| Crystal | Space group | Method | Field gradient Vzz (Cu) [×10²¹ V/m²] | Field gradient's asymmetry (Cu) | Quadrupole coupling size (Cu) [MHz] | Highest NQR line (Cu) [MHz] | Field gradient Vzz (Zn) [×10²¹ V/m²] | Field gradient's asymmetry (Zn) |
|---|---|---|---|---|---|---|---|---|
| Pd8CuZn2 | C2/m | DFT-r2SCAN | -0.10 | 0.20 | 0.506 | 0.254 | -1.53 | 0.32 |